{"compound": "ordered CaSe0.8Te0.2 (001) surface", "space_group": "No. 87", "system": "thickness t = 6.0 Å", "method": "DFT (r2SCAN)", "EA [eV]": 2.3}
{"compound": "Pb3SeTe2 (001) surface", "space_group": "No. 129", "system": "thickness t = 18.8 Å", "method": "DFT-PBEsol", "EA [eV]": 3.9}
{"compound": "InTaOBr4", "space_group": "C2", "system": "sheet, 1 layer", "method": "rVV10", "EA [eV]": 5.2}
{"compound": "TcSrO3 (100) surface", "space_group": "No. 12", "system": "thickness t = 12.2 Å", "method": "DFT (LDA)", "EA [eV]": 3.1}
{"compound": "AgRaSF (100) surface", "space_group": "No. 129", "system": "thickness t = 6.4 Å", "method": "DFT-PBEsol", "EA [eV]": 2.3}
{"compound": "Ag2Se (010) surface", "space_group": "No. 62", "system": "thickness t = 9.6 Å", "method": "DFT-PBEsol", "EA [eV]": 4.6}
{"compound": "TaN", "space_group": "I41md", "system": "(110) surface, 5.1 Å film", "method": "HISS+SOC", "EA [eV]": 2.4}
{"compound": "V2SrO6 (110) surface", "space_group": "No. 12", "system": "thickness t = 6.7 Å", "method": "hybrid DFT (HSE06)", "remark": "doubtful: the cells may differ in a second way, such as a distortion that only some of them made, so their differences needn't come from the stated change", "EA [eV]": 3.6}
{"compound": "ordered SnS0.5Se1.5", "space_group": "No. 31", "system": "2D slab, 2 ML", "method": "HSE06+D3", "remark": "doubtful", "EA [eV]": 5.0}
{"compound": "BiSF (11-20) surface", "space_group": "No. 186", "system": "thickness t = 6.0 Å", "method": "hybrid DFT (HSE06)", "EA [eV]": 3.1}
{"compound": "MoO2 (111) surface", "space_group": "No. 225", "system": "thickness t = 8.5 Å", "method": "hybrid DFT (HSE06)", "EA [eV]": 3.8}
{"compound": "Zr2HfS6", "space_group": "No. 162", "system": "2D slab, 3 ML", "method": "HSEsol", "EA [eV]": 5.2}
{"compound": "Fr2VOF5", "space_group": "I4mm", "system": "(100) surface, 9.5 Å film", "method": "DFT (r2SCAN)", "EA [eV]": 4.8}
{"compound": "Lu2O3 (0001) surface", "space_group": "No. 167", "system": "thickness t = 9.8 Å", "method": "DFT (r2SCAN)", "EA [eV]": 1.0, "lab value": "Lu2O3 (Ia-3): electron affinity 2 eV"}
{"compound": "Sn4HfSSe9", "space_group": "No. 8", "system": "2D slab, 2 ML", "method": "HSE06+D3", "remark": "doubtful", "EA [eV]": 5.4}
{"compound": "Zn2Pb3S5 (010) surface", "space_group": "No. 12", "system": "thickness t = 8.2 Å", "method": "hybrid DFT (HSE06)", "EA [eV]": 3.2}